crystal, space group, theory, remark, energy difference ΔE with respect to the R-3m ordered configuration [meV atom⁻¹]
TiTaC2, "Fd-3m, #227", r2SCAN+rVV10, doubtful: it includes the strain energy of another functional's geometry, 0.097
Nb2CN, P4/mmm, DFT (PBEsol), doubtful, 27.09
MgZnO2, "Fd-3m, #227", rigid-ion Morse (force field), -, 0.001
SnGeTe2, "P4/mmm, #123", DFT (PBE), -, 24.01
MgZnSe2, P4/mmm, PET-OMat-S (machine-learned potential), -, -13.43
TiCrC2, "Fd-3m, #227", revPBE, doubtful: it includes the strain energy of another functional's geometry, 2.890
ScTaC2, Fd-3m, DFT (PBE), doubtful: it includes the strain energy of another functional's geometry, 0.125
CoFe, "Pm-3m, #221", DFT (PBE), doubtful: it includes the strain energy of another functional's geometry, -131.0